DFT results

B3LYP-D4/C-PCM run on third transition state in the aqueous cleavage of the Ge-Ge bond of Ge(OH)F2-GeH3 (a cluster model of germanium) by F⁻, 3 further explicit waters, etchant at 1 mol/L, associative path; at this point: 2 H transfers finished: Ge–Ge distance to the leaving group = 4.884 Å, absolute value of the imaginary frequency = 610 cm⁻¹
HSE06 run on monoclinic hafnium dioxide, Ta–N complex (Ta_Hf–N_O), lowest-energy configuration for each charge state (remark: its two charges lie on unlike sites or axes; not checked against measurements) finished: (0/-) level relative to the valence band maximum = 5.03 eV, rate of change with pressure of ET − EV for the (0/-1) level = 17 meV/GPa, pressure dependence of the (0/-1) level depth below EC, d(EC − ET)/dP = -16 meV/GPa
RPBE//rev-vdW-DF2 run on reaction Me-amd* → CH3NC(CH3)NCH2* + H* on Ru(10-15) precovered with 17.7 Si per nm², 1.35 nm² cell, Me-amd: N,N'-dimethylacetamidinate (remark: the surface itself rearranges; the layer is metastable; a lower path, on which other bonds change too, may exist) finished: ΔEa,app (covered − clean), with gas-phase reference states = 1.19 eV
harmonic transition-state theory on r2SCAN+rVV10//rev-vdW-DF2 run on reaction C2H2* → 2 CH* on Al/Cu-terminated η2-CuAl(001) (axes b < c < a) (remark: the same calculation in rev-vdW-DF2 missed its lab check on barriers) finished: log10 of the rate constant of the forward reaction in s⁻¹ at 200 °C = -7.0, log10 of the rate constant of the forward reaction in s⁻¹ at 300 °C = -3.5, log10 of the rate constant of the forward reaction in s⁻¹ at 400 °C = -1.1, log10(k_rev/s⁻¹) at 300 °C, per site at unit coverages = -3.3, base-10 logarithm of the reactive sticking coefficient at 300 °C = -2.4
r2SCAN with semicore states run on amorphous indium gallium zinc oxide with an atomic ratio of In:Ga:Zn = 2:3:1, O atom (bonded to 1 In and 2 Ga at 1.84 to 2.15 Å) (the lower in coupling of 2 such), undefected host, quenched structure no. 7 (remark: such values missed their lab check; a learned potential made the glass) finished: ¹⁷O C_Q = 4.35 MHz
ωB97M-V//r2SCAN+rVV10 run on (111) SrF2 surface, reaction Sr* + 2 F* + 2 CO(g) → Sr vacancy + SrF2(CO)2(g) at a top Sr atom (originally bonded to 7 F), lateral cell area of 1.29 nm² (remark: not checked against measurements) finished: ΔE_rxn per atom removed (overall reaction) = 6.33 eV
r2SCAN+rVV10 run on Si(100)(2×1) with two F atoms per dimer (one on each Si), etch step (*Si)2(*SiF)SiF + F2(g) → (*Si)2SiF2 + *SiF2 (F2 breaking the Si-Si dimer bond; doped with As; As in place of a subsurface Si, two bonds from the site), periodic slab with a lateral area of 1.18 nm² (remark: a state is metallic, and so sensitive to the k-mesh; for very heavy doping, and the dopant's effect is uncertain by about 0.1 eV) finished: ZPE correction to the reaction energy (separated reactants → product) = 0.09 eV
ωB97M-V//r2SCAN+rVV10 run on (110) ZnF2 surface, ligand transfer F* + SiCl3(CH3) → Cl* + SiFCl2(CH3), which hands Cl to a top Zn atom (originally bonded to 5 F), lateral cell area of 1.65 nm² (remark: r2SCAN+rVV10 missed its lab check on barriers) finished: activation barrier relative to the adsorbed state = 0.74 eV, ΔETS (relative to the separated reactants) = -0.21 eV, ETS − E_products(ads) = 1.02 eV